DFT results

harmonic transition-state theory on r2SCAN+rVV10//rev-vdW-DF2 predicts that the elementary step SiH3F* + * → SiH3* + F* on Mo(321) (remark: the same calculation in rev-vdW-DF2 missed its lab check on barriers; it probably has a faster way to split; only an estimate, as no saddle converged) has a decadic logarithm of the forward rate coefficient in s⁻¹ at 200 °C of 5.0, a decadic logarithm of the forward rate coefficient in s⁻¹ at 300 °C of 6.4, a decadic logarithm of the forward rate coefficient in s⁻¹ at 400 °C of 7.3, a log10 k_b (s⁻¹ per site, unit coverages) at 300 °C of -2.9 and a log10 of the reaction probability per incident gas molecule at 300 °C of 0.0. CCSD(T)//ωB97X-D3(BJ) gives the gas-phase dissociative ionization e⁻ + GeMe2I → GeMe2 + I⁺ + 2 e⁻ (remark: not checked against measurements; a structure keeps a stray imaginary mode) a thermochemical threshold at 0 K of 12.09 eV. transition-state theory on rev-vdW-DF2//r2SCAN+rVV10 gives the reaction N-H* + SiH2(NEt2)2 → N-SiH(NEt2)2* + H2 (SiH2(NEt2)2 = bis(diethylamino)silane) on non-crystalline Si3N4 with 4.3 surface NH2 and 4.3 surface NH per square nanometer (in-plane cell area 2.33 nm², pressure of the gas 10 Pa) (remark: this method missed its lab check on sticking probabilities; its edge-sharing tetrahedra may be unusually reactive; one patch of a glass that a learned potential made; the slab has a lower form; with estimated vibrations) a log10[k(250 °C)/s⁻¹] for the adsorbed precursor state reacting of -0.9. hybrid DFT (HSE06) gives interstitial F in the stack Ru(0001)/amorphous SiO2/Ru(0001), with 1.1 additional O/nm² (8.2 Å from the electrode surface plane at interface 1, inside amorphous SiO2, 10.5×10¹³ cm⁻²) (remark: one site in one model; includes another atom's leaving its site; run without spin) a defect charge state q at the Fermi level of the electrode of -1 e, a ΔN_Bader of the electrode due to the defect (positive for electrons gained) of -0.50, a closest-neighbor bond length of the F atom, to Si of 1.57 Å and a Bader charge on F of -0.87 e.